DFT results

* non-crystalline InGaZnO4, O atom (bonded to 3 In and 1 Zn; 3.14 Å from the defect) at an O vacancy holding one H (charge +1; as H on metal; the missing O was bonded to 2 In and 1 Zn; nearest metals In at 2.0 Å, In at 2.2 Å, Zn at 2.6 Å, Ga at 3.4 Å and Ga at 3.6 Å): r2SCAN (remark: not checked against measurements; a learned potential made the glass; includes a lasting rearrangement of the glass; without the cell's charged background, about 0.2 eV higher per unit of positive charge; with the core hole its sign may differ) O 1s BE shift (initial state only) vs. mean O BE of the defect-free film 0.53 eV, defect-induced initial-state shift in the O 1s binding energy of the same atom 0.13 eV